Calculated properties

| Crystal | Space group | System | Method | Electronic part of the relative permittivity after widening the bandgap to that of HSE06 | Static dielectric constant with the band gap corrected to the HSE06 value |
|---|---|---|---|---|---|
| ordered BeSe0.5S0.5 | P-4m2 | - | PBEsol, with the gap widened to HSE06's | 5.2 | 7.1 |
| BeO | P42/mnm | - | PBEsol, with the gap widened to HSE06's | 2.8 | 6.8 |
| PtS2 | R-3m | carriers: electrons | PBEsol, with the gap widened to HSE06's | 10.1 | 10.8 |
| stannite CuZn2InSe4 | - | - | PBEsol, with the gap widened to HSE06's | 7.6 | 10.4 |